Task: estimate the HSE06 result for a V_N–F complex near the SiO2/polar GaN interface (5.9 Å into the GaN from interface 2, the N face, (000-1), of GaN against SiO2) (remark: one site in one model; not checked against measurements).
Answer: binding energy (positive if bound) relative to interstitial F 4.9 Å into the GaN (Fermi level at mid-gap of GaN) 4.70 eV and binding energy (positive if bound) relative to interstitial F 4.9 Å into the GaN (Fermi level at the CBM of GaN) 2.24 eV